In experiments on SnTe (Fm-3m), the longitudinal speed of sound is 3.23 km/s (298 K), the transverse speed of sound is 1750 m/s, or 1.75 km/s (ultrasonic pulse echo) and the Debye temperature is 132 K (cubic). DFT-PBE gives rock-salt SnTe a v_L (polycrystal) of 3.524 km/s, a transverse acoustic velocity v_T in polycrystalline form of 2.099 km/s and an elastic-constant Debye temperature T_D of 216.4 K.

DFT (LDA) predicts that Al2NP in P3m1, #156 (remark: without LO-TO splitting) has a highest optical phonon frequency at Γ of 659 cm⁻¹.